Simulation summary

[HSE06 on r²SCAN geometries] reduced-density amorphous InGaZnO4 (ρ = 4.75 g cm⁻³), Zn atom (bonded to 3 O; 2.60 Å from the defect) at interstitial H (charge -1; as a hydroxyl; nearest metals In at 2.5 Å, Zn at 2.6 Å, In at 2.8 Å, Zn at 2.8 Å and Zn at 2.8 Å) (remark: such values missed their lab check; a learned potential made the glass; metals trap two of the electrons, and in HSE06 such forms are almost never as stable as charge +1; includes a lasting rearrangement of the glass): ⁶⁷Zn quadrupole coupling constant (C_Q) = 26.5 MHz